Calculated properties

1. cubic ScPdCoIn (F-43m, cubic): rSCAN net magnetic moment 0.30 μB/atom
2. trigonal SrLaZn2Sb2 (P-3m1, trigonal), with the lattice vectors of SrLaCu2Sb2: DFT (r2SCAN) (remark: doubtful) Drude plasma energy (along c) 3.328 eV, resistivity times mean free path, ρλ (along c) 19.49 10⁻¹⁶ Ω m²